amorphous In-Ga mixed oxide with a molar In-to-Ga ratio of 1:1, O atom (bonded to 1 In and 2 Ga; 3.75 Å from the defect) at an O vacancy holding two H (charge +2; as one H on metal and a hydroxyl; the missing O was bonded to 2 In and 1 Ga; nearest metals Ga at 1.9 Å, In at 2.3 Å, In at 2.3 Å, Ga at 3.6 Å and In at 3.7 Å) / LAK on r2SCAN geometries (remark: such values missed their lab check; a learned potential made the glass) / C_Q (e²qQ/h) of ¹⁷O: 4.76 MHz
amorphous form of Ga2O3, O atom (bonded to 3 Ga at 1.84 to 2.01 Å) (the lower in coupling of 2 such), undefected host, quenched structure no. 3 / r2SCAN (remark: such values missed their lab check; a learned potential made the glass) / C_Q (e²qQ/h) of ¹⁷O: 5.06 MHz / asymmetry parameter η of the electric field gradient tensor: 0.45
amorphous Ga-Zn oxide (Ga:Zn = 1:2), O atom (bonded to 1 Ga and 2 Zn; 2.86 Å from the defect) at an O vacancy holding one H (charge -1; as H on metal; the missing O was bonded to 2 Ga and 1 Zn; nearest metals Ga at 1.6 Å, Ga at 1.7 Å, Zn at 2.1 Å, Zn at 2.6 Å and Zn at 3.5 Å) / r2SCAN (remark: such values missed their lab check; a learned potential made the glass; metals trap two of the electrons, and in HSE06 such forms are almost never as stable as charge +1) / C_Q (e²qQ/h) of ¹⁷O: 5.14 MHz / asymmetry parameter η of the electric field gradient tensor: 0.55
amorphous InGaZnO4 generated with a cooling rate of 270 K/ps, O atom (bonded to 3 Ga and 1 Zn; to 2 Ga and 1 Zn without the defect; 3.66 Å from the defect) at interstitial H (charge -1; as a hydroxyl; nearest metals Zn at 2.3 Å, In at 2.5 Å, In at 2.6 Å, In at 2.7 Å and In at 2.9 Å) / r2SCAN (remark: such values missed their lab check; a learned potential made the glass; metals trap two of the electrons, and in HSE06 such forms are almost never as stable as charge +1) / C_Q (e²qQ/h) of ¹⁷O: 2.57 MHz / asymmetry parameter η of the electric field gradient tensor: 0.69